{"compound": "O-terminated TiN(111) (1 ML of O on the sites of the next N layer, with H on one third of the O atoms)", "system": "C atom (bonded to 3 H and N; one of 2 alike) of intact adsorbed HNMe2, adsorbed at an areal density of 1.08/nm²", "method": "PBEsol ΔSCF on r2SCAN+rVV10 geometries", "remark": "not checked against measurements; an idealized termination; at best metastable, as a reacted form is lower; the hole is probably overscreened in this small cell", "core-level C 1s binding-energy shift (relative to C bonded to 3 H and N in gaseous HNMe2, after adding the adsorbate-free surface's work function) [eV]": -0.57}
{"compound": "cyclo[C(CF₃)CHC(CF₃)OSiHO](ads) on Ir(111)", "method": "rev-vdW-DF2", "Si-H bond length within the adsorbate [Å]": 1.48}
{"compound": "sinoite (disilicon dinitride oxide)", "system": "Sn_Si defect, charge -1, spin 1/2, about C1 symmetry, nucleus: N with 2 Si at 1.66 Å and 1 Sn at 2.07 Å, 2.07 Å from the atom with the most spin", "method": "HSE06", "remark": "this charge is never the stable one", "net p spin on the atom (in its PAW sphere) [electrons]": 0.098}
{"compound": "MoOCl₂ adsorbed on the Mo(111) surface", "method": "rev-vdW-DF2", "shortest bond from adsorbate Mo to surface Mo [Å]": 2.56, "shortest bond from adsorbate Cl to surface Mo [Å]": 2.40, "shortest bond from adsorbate O to surface Mo [Å]": 2.03, "longest Mo-Cl bond length within the adsorbate [Å]": 2.56, "Mo-O bond length within the adsorbate [Å]": 1.98}
{"compound": "SrOs2P2", "space_group": "I4/mmm", "system": "r2SCAN structure", "method": "HSE06", "product ρλ of resistivity and mean free path (constant mean free path, along a) [×10⁻¹⁶ Ω m²]": 21.6, "product ρλ of resistivity and mean free path (constant mean free path, along c) [×10⁻¹⁶ Ω m²]": 24.2, "product ρλ of resistivity and mean free path (constant mean free path, from the conductivity's mean over directions) [×10⁻¹⁶ Ω m²]": 22.4}
{"compound": "low-density a-InGaZnO₄ (ρ = 4.75 g/cm³)", "system": "O atom (neighbours Ga at 1.83 Å (which has 4 O), Zn at 1.94 Å (4 O), In at 2.06 Å (4 O); 2.85 Å from the defect) at an O vacancy (charge +1; the missing O was bonded to 1 In, 1 Ga and 1 Zn; nearest metals In at 1.7 Å, Zn at 1.9 Å, Ga at 2.7 Å, Zn at 2.9 Å and Zn at 3.6 Å)", "method": "r2SCAN", "remark": "a learned potential made the glass; this form is never the stable one in HSE06", "net s spin on the atom (in its PAW sphere) [electrons]": 0.005, "net p spin on the atom (in its PAW sphere) [electrons]": 0.040}
{"compound": "the gas-phase ion-pair formation e⁻ + 4-MeOC6H4NH2 → C6H6N⁺ (SMILES Nc1cc[c]cc1) + OCH3⁻ + e⁻", "system": "parent molecule: 4-methoxyaniline", "method": "B2GP-PLYP-D3(BJ)//ωB97X-D3(BJ)", "remark": "not checked against measurements", "thermochemical threshold energy at 0 K [eV]": 10.45}
{"compound": "a-In–Ga–Zn–O with cation ratio In:Ga:Zn = 4:2:3", "system": "O atom (bonded to 4 In; 3.21 Å from the defect) at an O vacancy holding two H (charge +2; as one H on metal and a hydroxyl; the missing O was bonded to 3 In and 1 Zn; nearest metals In at 2.0 Å, Zn at 2.1 Å, In at 2.3 Å, In at 2.7 Å and Ga at 3.1 Å)", "method": "LAK on r2SCAN geometries", "remark": "such values missed their lab check; a learned potential made the glass; the sign means little, as η is near 1", "quadrupole coupling C_Q of ¹⁷O [MHz]": 1.68}